C22H32Na2O16 (P-1, no. 2) | r2SCAN+rVV10 | K0: 22 GPa
NaPdPS4 (I4/mcm, no. 140) | DFT-r2SCAN | mean Bader effective charge QB of Na: 0.89 e | mean Bader effective charge QB of Pd: 0.40 e | mean Bader effective charge QB of P: 1.49 e | mean Bader effective charge QB of S: -0.69 e
Ba2Ag5In4 (Fmmm, no. 69) | DFT-r2SCAN | In NQCC (absolute value): 224 MHz | highest nuclear quadrupole resonance frequency of indium: 37.3 MHz
Ta3Pt4 (I4/mmm, no. 139) | DFT-r2SCAN | Ta 5d PDOS per atom integrated over occupied states: 3.9 | centroid of the occupied Ta 5d PDOS (EF = 0): -3.20 eV | Pt 5d PDOS per atom integrated over occupied states: 8.9 | centroid of the occupied Pt 5d PDOS (EF = 0): -3.98 eV
Co4Be3B (P4/mmm) | DFT-r2SCAN | bulk resistivity times mean free path along the axis where the product is largest: 20.7 ×10⁻¹⁶ Ω m²
KYRuH6 (F-43m, no. 216) | DFT-r2SCAN | first-neighbor distance r(Ru–H): 1.71 Å | first-neighbor distance r(K–H): 2.58 Å | first-neighbor distance r(Y–H): 2.58 Å
Fe4O5F3 (P1, no. 1) | r2SCAN+U | elastic stiffness constant C44: 75.9 GPa | elastic stiffness constant C55: 111 GPa | elastic stiffness constant C66: 74.6 GPa | elastic stiffness constant C14: -1.9 GPa | elastic stiffness constant C15: -41.6 GPa | elastic stiffness constant C16: 0.0 GPa
LiAg2Bi3S6 (C2/m, no. 12) | DFT-r2SCAN | Li-site Vzz: -0.026 ×10²¹ V/m² | asymmetry parameter of the electric field gradient at Li: 0.96 | Li NQCC (absolute value): 0.025 MHz | highest nuclear quadrupole resonance frequency of lithium: 0.014 MHz | Ag-site Vzz: 2.57 ×10²¹ V/m² | asymmetry parameter of the electric field gradient at Ag: 0.28
Y2AgCuO4 (P-6m2, no. 187) | DFT-r2SCAN | Ag 4d PDOS per atom integrated over occupied states: 9.7 | Ag 4d-band center vs. VBM (occupied states): -3.36 eV | Y 4d PDOS per atom integrated over occupied states: 1.2 | Y 4d-band center vs. VBM (occupied states): -3.76 eV | Cu 3d PDOS per atom integrated over occupied states: 9.6 | Cu 3d-band center vs. VBM (occupied states): -1.00 eV
C14H32Gd2O28 (P-1, no. 2) | r2SCAN+rVV10 | opposite-spin valence band edge below the VBM: 0.01 eV | opposite-spin conduction band edge above the CBM: 0.04 eV
Ca2Pd2Zn15 (R-3m, no. 166) | DFT-r2SCAN | Pd 4d PDOS per atom integrated over occupied states: 9.6 | centroid of the occupied Pd 4d PDOS (EF = 0): -3.09 eV | Zn 3d PDOS per atom integrated over occupied states: 10 | centroid of the occupied Zn 3d PDOS (EF = 0): -7.72 eV
PuCl4 (Cmmm, no. 65) | r2SCAN+rVV10 | calculated band gap: 1.0 eV
BaNiAs2 (Cmcm, no. 63) | DFT-r2SCAN | volume-specific absorption cross-section σ_abs/V of a small sphere in H₂O (400–700 nm): 20 μm²/μm³ | volume-specific absorption cross-section σ_abs/V of a small sphere in H₂O (700–1350 nm): 8.0 μm²/μm³
Ba2CoCuN (P4/mmm) | DFT-r2SCAN | d ln M/d ln V: 1.16 | bulk modulus −V(∂P/∂V): 53.4 GPa
BaZn2Ga6 (P4/mmm, no. 123) | DFT-r2SCAN | plasma energy: 7.11 eV | r.m.s. Fermi speed: 11.5 ×10⁵ m/s | ρλ: 11.9 ×10⁻¹⁶ Ω m² | ωp,min: 3.29 eV | maximum plasma energy ħω_p: 8.39 eV | resistivity × MFP along the best axis: 8.78 ×10⁻¹⁶ Ω m²
MgZrRuPt (F-43m) | DFT-r2SCAN | first-neighbor distance r(Mg–Pt): 2.78 Å | first-neighbor distance r(Mg–Ru): 2.78 Å | first-neighbor distance r(Zr–Ru): 2.78 Å
MgTi3Ir4 (R-3m, no. 166) | DFT-r2SCAN | real part of the dielectric constant at a wavelength of 633 nm: 8.1 | ε″(633 nm): 21
SnTa3Se6 (P63/mcm, no. 193) | DFT-r2SCAN | L* value: 65 | CIELAB a*: 4 | CIELAB b* (+ yellow, − blue): -3 | CIELAB chroma: 5
Nb2WRh9 (P4/mmm, no. 123) | DFT-r2SCAN | D(EF): 0.51 per eV per atom
Au8Sb (I4/mmm, no. 139) | DFT-r2SCAN | K0: 135 GPa
Y4MgRuZn2 (R-3m) | DFT-r2SCAN | elastic stiffness constant C11: 113 GPa | elastic stiffness constant C12: 55.1 GPa | elastic stiffness constant C13: 31.1 GPa | elastic stiffness constant C33: 142 GPa | elastic stiffness constant C44: 28.8 GPa | elastic stiffness constant C14: -3.7 GPa
C12H16N2O4S (C2, no. 5) | DFT-HSE06 | calculated min. direct gap: 5.03 eV | bandgap calculated with spin–orbit coupling (SOC): 5.03 eV
YMg11 (I41/amd, no. 141) | DFT-r2SCAN | mean Bader effective charge QB of Y: 1.40 e
RbTlAu2S2 (Amm2) | r2SCAN+rVV10 | hole effective mass along [010]: 0.59 m₀ | hole effective mass along a: 1.6 m₀ | hole effective mass along the c axis: 6.5 m₀
C12H16CdN2O10 (P-1, no. 2) | DFT-HSE06 | calculated min. direct gap: 4.13 eV | bandgap calculated with spin–orbit coupling (SOC): 4.00 eV
Y3TaN4 (Cmmm, no. 65) | DFT-r2SCAN | interband contribution to ε2 at 3 eV: 2.7 | interband contribution to ε2 at 5 eV: 3.8
Rb3U2PuS6 (C2/m, no. 12) | r2SCAN+rVV10 | saturation magnetisation μ_0M_s: 0.38 T | spin polarization of the density of states at the Fermi level: 100 %
Mn2CuSn2 (Pmma, no. 51) | DFT-r2SCAN | bulk resistivity times mean free path along the axis where the product is largest: 39.3 ×10⁻¹⁶ Ω m²
NiCu5Ga2 (Pbam, no. 55) | DFT-r2SCAN | mean Bader effective charge QB of Ni: -0.22 e | mean Bader effective charge QB of Cu: -0.07 e | mean Bader effective charge QB of Ga: 0.28 e
LaY3B24 (P4/mmm, no. 123) | DFT-r2SCAN | B 2p PDOS per atom integrated over occupied states: 2.5 | centroid of the occupied B 2p PDOS (EF = 0): -6.16 eV
MgHg2Se2S (Cmc21, no. 36) | GW (G₀W₀@r2SCAN) | calculated band gap: 1.5 eV
Co2ScSbO6 (R3, no. 146) | r2SCAN+U | ΔHf: -2.1 eV atom⁻¹